When the reaction Al(hfac)2* + F* → AlF(hfac)2(g) at the added Al atom (originally bonded to 5 F) on α-AlF3 (01-12) surface with one additional AlF3 unit on it (1.92 nm² supercell) is calculated with RPBE//r2SCAN+rVV10 (remark: not checked against measurements; crowded by its periodic images), the etch product desorption energy is 0.17 eV.
When the reaction Hf(acac)* + 3 F* → Hf vacancy + HfF3(acac)(g) at a top Hf atom (originally bonded to 6 F) on HfF4 in the amorphous phase (1.39 nm² supercell) is calculated with r2SCAN+rVV10 (remark: not checked against measurements; one site of one small amorphous model), the etch product desorption energy is 3.62 eV.
When the reaction Zr(py)2* + 4 F* → Zr vacancy + ZrF4(py)2(g) (py = pyridine) at a top Zr atom (originally bonded to 6 F) on β-ZrF4(100) surface (1.54 nm² supercell) is calculated with rev-vdW-DF2//r2SCAN+rVV10 (remark: not checked against measurements; a state may be metastable), the etch product desorption energy is 3.07 eV.
We ran r2SCAN+rVV10 on the reaction Hf(NH3)* + 4 F* → Hf vacancy + HfF4(NH3)(g) at a top Hf atom (originally bonded to 5 F and 1 O) on amorphous HfO2 with 6.7 F/nm² (1.19 nm² supercell) (remark: not checked against measurements; a state may be metastable; one patch of a glass that a learned potential made; the surface is metastable, as it has a lower form) and found that its etch product desorption energy is 4.70 eV.
We ran RPBE//r2SCAN+rVV10 on the reaction Al(acnac)3* + 3 H* (on O) → Al vacancy holding 3 H + Al(acnac)3(g) (acnac = 4-iminopent-2-en-2-olate) at a top Al atom (originally bonded to 3 O) on bare amorphous Al2O3 (1.11 nm² cell) (remark: not checked against measurements; a state may be metastable; crowded by its periodic images; one patch of a glass that a learned potential made) and found that its etch product desorption energy is -0.61 eV.